Compound & Space group & Case & Theory & Remark & Result \\
\hline
the reaction N(CH3)2* → CH3NCH2* + H* on Si-terminated Mo3Si(110) precovered with 14.8 N per nm² & - & 1.35 nm² cell & rev-vdW-DF2 & the layer has a lower arrangement that the search missed; the surface itself rearranges; counts from the reactant's rearranged layer; may include a further rebuilding of the surface & C-H distance in the transition state (breaking bond) 2.03 Å; magnitude of the transition state's imaginary frequency (rigid slab) 168 cm-1; net Bader charge on the adsorbate in the transition state -0.44 e; zero-point correction to the forward barrier -0.14 eV \\
tetragonal germania & - & (Al_Ge + Al_Ge) complex, charge 0, spin 1, about Cs symmetry, nucleus: Al with 6 O at 1.85 to 2.02 Å, part of the defect, 2.02 Å from the atom with the most spin & PBEsol on HSE06 geometries & not a gapped ground state in this method & quadrupole coupling eQVzz/h of ²⁷Al -4.40 MHz; net spin on the atom (in its Voronoi cell) -0.005 electrons \\
(001)-oriented ferroelectric PbZr0.5Ti0.5O3 film (P4mm) sandwiched between short-circuited nickel-terminated NiAl(001) electrodes & - & 17 cation planes thick, ending in (Zr,Ti)O2, ordered alloy, CsCl-type NiAl strained to fit the film, abrupt single-domain model, planes counted from the interface that the polarization points away from & r2SCAN+rVV10 & not checked against measurements & density of states at the Fermi level in cation plane 13 0.00048 per eV per cation; density of states at the Fermi level in cation plane 14 0.0012 per eV per cation; density of states at the Fermi level in cation plane 15 0.043 per eV per cation; density of states at the Fermi level in cation plane 16 0.018 per eV per cation; density of states at the Fermi level in cation plane 17 0.34 per eV per cation \\
a-Si3N4 terminated by F (4.3 nm⁻²) and NH (4.3 nm⁻²) & - & surface Si atom (bonded to 4 N, and to O of the adsorbate; 1.6 Å below the adsorbate-free surface's top heavy atom) beside intact adsorbed EtOH, coverage 0.86 per nm² & r2SCAN ΔSCF on r2SCAN+rVV10 geometries & its lab check passed, but had no case like this; one small patch, and a learned potential made the glass; the surface is metastable, as it has a lower form & core-level Si 2p3/2 binding energy (from the vacuum level of the adsorbate-free surface, calibrated to one measured line) 107.13 eV; core-level Si 2p3/2 binding-energy shift (relative to the substrate's own line) 0.11 eV; initial-state part of the Si 2p3/2 shift (relative to the substrate's own line) 0.07 eV; final-state (screening) part of the Si 2p3/2 shift (relative to the substrate's own line) 0.04 eV \\
a single Zn adatom on monolayer 1T-HfS2 & - & - & r2SCAN+rVV10 & this method missed its lab check on metal adatoms & adsorption energy from the free atom (negative if bound) -0.182 eV \\
aluminum arsenide & F-43m & Be_Al substitutional defect at a 90° Shockley partial with Al core, Burgers vector 1/6⟨112⟩, line along ⟨110⟩, glide plane (111), core structure: glide set, with the double-period reconstruction, one defect per 16.1 Å of line & HSE06 on r2SCAN geometries & not checked against measurements & most stable charge state (at the core, Fermi level at mid-gap) 1 e; most stable charge state (in the bulk, Fermi level at mid-gap) -1 e \\
the reaction 5 Ti(N(CH3)2)4(g) + 4 SiHCl3(g) → Ti5Si4(s) + 20 CH3NCH2(g) + 6 H2(g) + 12 HCl(g) & - & - & RPBE//rev-vdW-DF2 & this method missed its lab check, putting depositions too far uphill & electronic reaction energy 29.37 eV; reaction free energy with each gas at 1 bar (200 °C) 6.47 eV; reaction free energy with each gas at 1 bar (300 °C) 2.41 eV; reaction free energy with each gas at 1 bar (400 °C) -1.67 eV \\
polar orthorhombic HfO2 (space group Pca2_1) with 12.5% of the cations replaced by Gd and 6.25% of the anions replaced by F & - & stress-free, one quasi-random Hf28Gd4O60F4 cell & HSE06 hybrid DFT & - & mean static permittivity (at fixed strain) 20.5; static permittivity along the long axis a (at fixed strain) 18.4; static permittivity along b (at fixed strain) 21.3; static permittivity along the polar axis c (at fixed strain) 21.8 \\
the aqueous cleavage of the Ge-H bond of Ge(GeH3)3-H (a cluster model of germanium) by OH⁻ with N(CH3)4⁺ & - & 3 further explicit waters, etchant at 1 mol/L, its parts already together, direct path with no adduct & PBE0-D3(BJ)/SMD//B3LYP-D4 & this method missed its lab check; no saddle was found, so a constrained structure stands in for it; in ωB97M-V/SMD it lies below a neighboring minimum, so is no barrier from that side & Gibbs energy of the first transition state relative to the separated reactants (Ge-O forms and Ge-H breaks, 25 °C) 112.4 kJ/mol \\
Si2N2O & Cmc21 & Co on Si's site, net spin 6 μB at charge +1 and 5 μB at charge 0 & DD-r2SCAN & such values missed their lab check & emission width at 0 K (electron capture at charge +1) 0.53 eV \\
decomposition of surface-bound CH2CHCCCHCHC to surface-bound CHCHCCCHCHC and hydrogen adatom on Ir(100) & - & - & harmonic transition-state theory on r2SCAN+rVV10//rev-vdW-DF2 & the same calculation in rev-vdW-DF2 missed its lab check on barriers & log10 of the forward rate constant in s⁻¹ (200 °C) 11.4; log10 of the forward rate constant in s⁻¹ (300 °C) 11.7; log10 of the forward rate constant in s⁻¹ (400 °C) 11.9; log10 of the backward rate constant in s⁻¹ (300 °C, per site at unit coverages) 7.0 \\
*RhF6 → *RhF5 + *F on C2H5*-precovered Rh(111), 5.0 C2H5* nm⁻² & - & 1.01 nm² cell & harmonic transition-state theory on optB88-vdW//rev-vdW-DF2 & the same calculation in rev-vdW-DF2 missed its lab check on clean surfaces' barriers; any barrier to entering the layer is left out; may be too fast, as any rise to the separated fragments isn't counted & log10 of the reaction probability per collision from the gas (300 °C, if the layer doesn't block it) 0.0 \\